Calculated properties

Q: What does LDA give for single-layer TaOBr2 with the NbOI2-type structure (after relaxation of an initially polar structure) (remark: not checked against measurements; it has no polar well)?
A: The valence band maximum relative to the vacuum above is -5.569 eV and the conduction band minimum relative to the vacuum above is -4.715 eV.

Q: What does r2SCAN+rVV10 give for the 4H-SiC(000-1) slab whose top C atoms each carry one H, after adsorbing 6.1 H per nm² (surface unit cell of 0.98 nm²) (remark: a rebuilt layer, which a real surface needn't reach; on the hexagonally stacked one of this polytype's two terraces; this method missed its lab check on level shifts)?
A: The highest occupied level of the slab's upper half (relative to vacuum) is -4.51 eV and the lowest unoccupied level of the slab's upper half (relative to vacuum) is -1.59 eV.

Task: estimate the r2SCAN+rVV10 result for the reaction O-SiH2(NEt2)* + N2H4 → O-SiH2(NHNH2)* + HNEt2 (co-reactant's ligand exchange; following O-H* + SiH2(NEt2)2 → O-SiH2(NEt2)* + HNEt2; the grafted Si is bonded to one O of the surface) on α-cristobalite SiO2(101) with 4.9 single silanols per nm² (1.63 nm² cell) (remark: not checked against measurements).
Answer: adsorption energy before reaction (negative if bound) -0.90 eV, reaction energy (from the separated reactants to the separated products) 0.09 eV and reaction energy (from the separated reactants to the separated products, at the best site found) -0.18 eV

Q: What does LAK on r2SCAN geometries give for an O atom (bonded to 2 In, 1 Ga and 1 Zn; to 2 In and 1 Ga without the defect; 1.69 Å from the defect) at an O vacancy holding one H (charge -1; as H on metal; the missing O was bonded to 2 In, 1 Ga and 1 Zn; nearest metals In at 2.1 Å, Zn at 2.1 Å, Ga at 2.3 Å, In at 2.9 Å and Ga at 3.4 Å) in amorphous 2:3:1 indium-gallium-zinc oxide (remark: such values missed their lab check; a learned potential made the glass; it may ionize in a larger cell; metals trap two of the electrons, and in HSE06 such forms are almost never as stable as charge +1)?
A: The quadrupole coupling C_Q of ¹⁷O is 3.25 MHz.

Task: estimate the RPBE//rev-vdW-DF2 result for AlH2F adsorbed on the (10-11) facet of Ni2Al3 with Al as the terminating layer (remark: the same calculation in rev-vdW-DF2 missed its lab check).
Answer: adsorption energy (negative if bound) -1.86 eV and formation energy (against Al(s), HF(g) and H2(g)) -2.28 eV

Q: What does DD-r2SCAN give for the Al(Hf)-Ti(Hf) complex in ordered Hf0.5Zr0.5O2 (#7) (ordered phase of the alloy, minimum-energy defect configuration at each q) (remark: the pair may not be bound; the supercell may bias an open shell's anisotropy; not checked against measurements)?
A: The lowest principal value of the elastic dipole (positive if it expands the crystal) (charge -3, Fermi level at the valence band top) is -0.3 eV, the middle principal value of the elastic dipole (positive if it expands the crystal) (charge -3, Fermi level at the valence band top) is 2.9 eV and the highest principal value of the elastic dipole (positive if it expands the crystal) (charge -3, Fermi level at the valence band top) is 12.0 eV.

Task: estimate the optB88-vdW//rev-vdW-DF2 result for the reaction Ru(CH2CHCHCH2)(PhEt)* → Ru(CH2CHCHCH2)* + PhEt* on Ru(10-15) precovered with 5.9 CO per nm² (1.69 nm² cell, PhEt: ethylbenzene) (remark: the same calculation in rev-vdW-DF2 missed its lab check on clean surfaces' barriers; any barrier to entering the layer is left out; the saddle is mainly another motion than the bond's breaking; the top lies below the separated reactants or products).
Answer: energy of the transition state relative to the gas-phase reactant -4.10 eV

Q: What does RPBE give for Au diffusion along the coincidence interface of Ir(111) with O-terminated α-quartz SiO2(0001) (matched at 13:4 surface cells, rotated by 13.9°, SiO2 strained by -0.4% and -0.4%) (remark: the same calculation in r2SCAN missed its lab check; an idealized interface)?
A: The energy of the substitutional Au above the most stable state of Au there is 0.09 eV, the energy of the pair of substitutional Au and a vacancy on Ir sites above the most stable state of Au there is 0.00 eV and the energy of the Au interstitial or interstitialcy above the most stable state of Au there is 1.40 eV.

Task: estimate the DD-PBE0 on HSE06 geometries result for Al on Hf's site next to Lu on Hf's site in monoclinic HfO2 (P21/c) (charge -1, spin 1/2, about C1 symmetry) (remark: this charge is never the stable one).
Answer: net spin on all the Al atoms -0.01 electrons, net spin on all the Hf atoms -0.02 electrons, net spin on all the Lu atoms 0.01 electrons and net spin on all the O atoms 1.02 electrons

Q: What does r2SCAN molecular dynamics give for the recoil ejection of WCl from the surface of Cl/W(110) at a coverage of 3.5 atoms/nm² (kick along the outward normal to the group WCl as a whole with ligands that it shared with its neighbours, which has 10 W-W and 2 Cl-W bonds to the surface and whose W lies 1.91 Å below the highest atom, 0.85 nm² cell at 0 K) (remark: this method missed its lab check on differences between elements' cohesive energies; the threshold for a recoil of one of its atoms alone could be quite different)?
A: The threshold recoil energy is 12.1 eV and the ratio of the threshold recoil energy to the frozen-atom removal energy is 1.12.

Task: estimate the PBEsol on HSE06 geometries result for a Co(Zr) center in m-ZrO2 (charge -2, spin 3/2, about C1 symmetry, nucleus: Zr with 7 O at 1.97 to 2.34 Å, 3.85 Å from the atom with the most spin) (remark: hardly checked against measurements for such a metal; the isotropic part lacks core polarization).
Answer: axial ⁹¹Zr hyperfine coupling b (A∥ = a + 2b) -0.39 MHz

Task: estimate the PBEsol result for platinum diffusion along the CSL heterointerface of Ru(0001) and Ti-terminated TiN(111) (16:13 supercell match, relative rotation 13.9°, with the strain (0.3% and 0.3%) applied to TiN) (remark: the same calculation in r2SCAN missed its lab check; an idealized interface).
Answer: segregation energy from its most stable site in bulk Ru (negative if bound) -0.66 eV

Task: estimate the RPBE result for Si diffusion along the Σ19 (116)[1-10] symmetric tilt grain boundary in bcc Mo (remark: the same calculation in r2SCAN missed its lab check).
Answer: migration barrier of the pair of substitutional Si and a vacancy on Mo sites (along [1-10]) 1.10 eV and migration barrier of the Si interstitial or interstitialcy (along [1-10]) 1.07 eV

Task: estimate the r²SCAN result for Mg on Ga's site next to interstitial H in zinc-blende GaP (F-43m) (charge 0, Cs symmetry, local vibrational mode: the 3rd highest of 6) (remark: the cell may be too small).
Answer: share of the mode's kinetic energy (on the defect's Mg) 0.47, share of the mode's kinetic energy (on a P 2.39 Å from the defect's Mg, the higher in share of 2 such) 0.20, share of the mode's kinetic energy (on a P 2.39 Å from the defect's Mg, the lower in share of 2 such) 0.20, share of the mode's kinetic energy (on the defect's H) 0.08 and angle of the motion from a ⟨110⟩ direction (for the defect's Mg) 0 degrees

Task: estimate the HSE06 result for Cr on La's site in hexagonal La2O3 (P-3m1) (net spin 0 μB at charge +3 and 1 μB at charge +2) (remark: the host also self-traps holes; such energies were too low in their lab check).
Answer: vertical photoionization energy (hole release from charge +3) 2.14 eV

Task: estimate the RPBE//rev-vdW-DF2 result for MoO2Br2* dissociation into MoO2Br* and Br* on Si-terminated Mo3Si(110) with 11.8 preadsorbed O atoms per nm² (1.35 nm² surface supercell) (remark: the surface itself rearranges; the layer rearranges into a higher form than its reference, and a lower one may exist; the layer has a lower arrangement that the search missed; the saddle has no imaginary mode on a rigid slab; the reactant is unbound in this method, so this means little).
Answer: activation barrier from the adsorbed reactant 0.37 eV

Task: estimate the r²SCAN result for a Zn atom (bonded to 5 O; 3.98 Å from the defect) at an O vacancy (charge +2; the missing O was bonded to 2 In and 2 Zn; nearest metals In at 2.1 Å, Zn at 2.2 Å, In at 2.6 Å, Zn at 2.8 Å and In at 3.4 Å) in amorphous In-Ga-Zn oxide (In:Ga:Zn = 5:1:3) (remark: not checked against measurements; a learned potential made the glass; without the cell's charged background, about 0.2 eV higher per unit of positive charge; with the core hole its sign may differ).
Answer: initial-state Zn 1s binding-energy shift (relative to its element's mean in the defect-free film) -0.07 eV and initial-state Zn 1s binding-energy shift (relative to the same atom without the defect) 0.08 eV

Task: estimate the r2SCAN+rVV10 result for the reaction Si-H + HBr → Si-Br + H2 of one molecule with one Si-H bond in a-SiCN:H with 21 at.% H (modeled as Si46N32C26H28) (at one 1.49 Å bond picked for a low product, with the attacked Si bonded to 1 H, 2 N and 1 C, and the leaving H to 1 Si, with the molecule beside it, before it reacts) (remark: the glass is a bond-switching model).
Answer: Bader charge of the attacked Si 2.87 e, Bader charge of the leaving H -0.64 e, Bader charge of the molecule's Br -0.23 e and Bader charge of the transferred H 0.17 e

Task: estimate the LDA result for anatase TiO2 co-doped with 1 La on Ti and 1 Cl on O sites per 16 formula units (lowest-energy configuration found, zero stress, space group P1, axes of the ideal anatase cell with a ≤ b) (remark: the same calculation in r2SCAN+rVV10 missed its lab check; the cell is polar, so this may be a frozen ferroelectric's response).
Answer: soft-mode frequency along a 254 cm-1, soft-mode frequency along b 289 cm-1, soft-mode frequency along c 300 cm-1, soft-mode share of the ionic permittivity along a 0.22, soft-mode share of the ionic permittivity along b 0.11 and soft-mode share of the ionic permittivity along c 0.20

Q: What does r²SCAN give for a free-standing 0.69 nm thick (100) film of NbAs (I41md) (4 atomic layers, with 2.4 Cl atoms/nm² adsorbed in an ordered layer on the top face) (remark: not checked against measurements)?
A: The adsorption energy per Cl atom (against ½ Cl2, negative if bound, without zero-point energy) is -3.98 eV.

Task: estimate the optB88-vdW//rev-vdW-DF2 result for atomic C adsorbed on Ru/Si-terminated CsCl-type RuSi(110) precovered with 6.2 CO per nm² (0.97 nm² surface supercell) (remark: the same calculation in rev-vdW-DF2 missed its lab check on clean surfaces).
Answer: formation energy (against CH4(g) and H2(g)) 2.24 eV and change in adsorption energy from the clean surface (positive if weaker) 0.06 eV

Task: estimate the result of a mean-field microkinetic model on r2SCAN+rVV10//rev-vdW-DF2 (worse than guessing on published processes) for thermal, non-plasma ALD of copper films on Cu(111) from Cu(hfac)(cod) and Zn(C2H5)2 in sequence (doses: 10 Pa for 2 s then 100 Pa for 10 s, with 5 s purges, cod: 1,5-cyclooctadiene, hfac: hexafluoroacetylacetonate) (remark: this model missed its lab check; the precursor already loosens a ligand as it lands; the model has no sink for the precursor's carbon, so any that stays limits growth; the cycles deposit an excess of the co-reactant's metal, off the film's composition, with solid C favoured; the co-reactant alone keeps depositing its own metal; the outcome rests on a by-product's vapour pressure, which is very unsure).
Answer: net Cu growth per cycle (200 °C) 6.0 atoms/nm², net Cu growth per cycle (300 °C) 4.5 atoms/nm² and net Cu growth per cycle (400 °C) 4.0 atoms/nm²

Q: What does r2SCAN+rVV10 give for free-standing SnO2 in the rutile structure (P42/mnm, (001) slab, thickness = 10 cation layers) (HF coverage of 1 per 23 Å² on each side) (remark: not checked against measurements; sensitive to the arrangement of H)?
A: The magnitude of the difference between its faces' vacuum levels is 0.06 eV and the change in ionisation energy from the bare film (from the bulk band edge, mean of both faces) is 1.87 eV.

Task: estimate the HSE06 result for Fe on Ga's site in luzonite Ga3AlAs4 (P-43m) (an ordered alloy, with the pure elements as reservoirs) (remark: a hybrid suits this metal reservoir poorly; not checked against measurements).
Answer: formation energy with Fermi level in mid gap 0.93 eV, most stable charge with Fermi level in mid gap -1 e, formation energy with Fermi level at valence band top (charge 0) 1.31 eV and formation energy with Fermi level at valence band top (charge -1) 1.76 eV